Computed values

isolated neutral S–Xe atom pair, ΔE = E_pair − ΣE_atom, lowest electronic state identified by scalar-relativistic ωB97M-V (remark: not checked against measurements) -> interatomic potential at 2 Å 2.148 eV, interatomic potential at 2.2 Å 0.796 eV, interatomic potential at 2.4 Å 0.458 eV, interatomic potential at 2.6 Å 0.523 eV, interatomic potential at 2.8 Å 0.331 eV, interatomic potential at 3 Å 0.132 eV
amorphous SiO2 with 4.1 OH per nm², reaction [C7H17NO2Si]H* + Ru(EtCp)2 → [C7H17NO2Si]Ru(EtCp)* + EtCpH (Ru(EtCp)2 = bis(ethylcyclopentadienyl)ruthenium) at a full inhibitor layer of (3-aminopropyl)triethoxysilane (bound by APTES + H* → SiC7H18NO2* + C2H6O; 1.4 per nm²), less one molecule per cell,, 1.45 nm² cell by optB88-vdW//r²SCAN+rVV10 (remark: not checked against measurements; an unconfirmed saddle; one patch of a glass that a learned potential made; the slab has a lower form) -> ETS − E(separated reactants) 1.42 eV, Ea from the adsorbed state 2.91 eV
gas-phase DEA pathway of SnCl₂(C₂H₄) with SnCl₂⁻ as the ionic fragment and C₂H₄ as the neutral fragment by ωB97M-V//ωB97X-D3(BJ) (remark: not checked against measurements) -> 0 K thermochemical threshold energy -1.26 eV
bare Ru(0001) slab, HfI4 adsorbed on a full inhibitor layer of butanethiol (bound by BuSH → C4H9S* + ½ H2; 5.7 per nm²), less one molecule per cell,, lateral cell area: 1.57 nm² by transition-state theory on r²SCAN+rVV10 (remark: not checked against measurements; it binds more strongly between the inhibitors; rates may be too high at low temperature; with estimated vibrations) -> Arrhenius E_des for intact molecular desorption at 250 °C 0.61 eV, log10 of the desorption prefactor of the molecularly adsorbed species in s⁻¹ at 250 °C 17.8, log10 of the first-order rate constant for molecular desorption in s⁻¹ at 150 °C 10.5, log10 of the first-order rate constant for molecular desorption in s⁻¹ at 250 °C 11.9, log10 of the first-order rate constant for molecular desorption in s⁻¹ at 350 °C 12.9
slab model of the orthorhombic Pca21 Hf₀.₅Zr₀.₅O₂ (011) surface (free-standing, 8 cation layers), polar axis c, Hf and Zr in alternate planes, with 1 × (O replaced by N on the positive face and H⁺ added on the negative face) per 37 Å² cell by HSE06 on r²SCAN+rVV10 geometries (remark: not checked against measurements; sensitive to the arrangement of H; the k-mesh can miss a band edge) -> EA (bulk band edge, positive polar face) 1.39 eV, electron affinity of the P− face measured from the bulk EC 1.06 eV
low-density amorphous InGaZnO₄ (5.53 g/cm³), Ga atom (with a share of the trapped electrons; neighbours O at 1.88, 1.92 and 1.95 Å; nearest metal Zn at 2.44 Å; 4.25 Å from the defect) at an O vacancy holding one H (charge -1; as H on metal; the missing O was bonded to 2 In and 1 Zn; nearest metals In at 2.0 Å, In at 2.1 Å, Zn at 2.7 Å, Zn at 3.5 Å and In at 3.6 Å) by r2SCAN (remark: such values missed their lab check; a learned potential made the glass; it may ionize in a larger cell; metals trap two of the electrons, and in HSE06 such forms are almost never as stable as charge +1) -> gallium-71 quadrupolar coupling C_Q -25.4 MHz, electric-field-gradient (EFG) asymmetry η 0.66
gas-phase dissociation SiEt2Cl2 → SiEt2Cl + Cl by r²SCAN-D4//ωB97X-D3(BJ) (remark: not checked against measurements) -> D_0 4.85 eV
*SiClN(CH₃)₂ → *SiN(CH₃)₂ + *Cl on C54-TiSi₂(111) (Si-terminated) by r²SCAN+rVV10//rev-vdW-DF2 (remark: the same calculation in rev-vdW-DF2 missed its lab check) -> transition-state energy relative to the adsorbed reactant 0.66 eV
Au in Fm-3m, interstitial C at the intrinsic stacking fault on (111) by r²SCAN (VASP) -> net atomic charge of C from Bader analysis, lowest-energy site in the fault -0.5 e, minimum C–Au separation for the most stable site within the fault 2.192 Å, QTAIM charge of C at a site remote from the fault -0.3 e, d_min(C–Au) far from the fault 2.032 Å, ΔV_rel at a site remote from the fault plane 13.8 Å³
isolated neutral Mg–Re atom pair, lowest state found, classical two-body scattering using the repulsive portion of V(R), COM collision energy by scalar-relativistic CCSD(T) (remark: not checked against measurements; less sure, as one determinant describes the pair poorly) -> diffusion cross-section Q⁽¹⁾ at E = 100 eV 3.83 Å²
gaseous Ni(CO)2(PH3)⁺, doublet, cation of: dicarbonyl(phosphine)nickel by ωB97X-D3(BJ) -> zero-point energy EZP 1.164 eV
the reaction MoO2Cl* → MoO2* + Cl* on Mo(110) by harmonic transition-state theory on r²SCAN+rVV10//rev-vdW-DF2 (remark: the same calculation in rev-vdW-DF2 missed its lab check on barriers; the saddle is mainly another motion than the bond's breaking) -> log10 kf(200 °C) in s⁻¹ 9.7, log10 kf(300 °C) in s⁻¹ 10.2, log10 kf(400 °C) in s⁻¹ 10.5, base-10 logarithm of the per-site reverse rate constant in s⁻¹ at 300 °C and unit coverages 6.4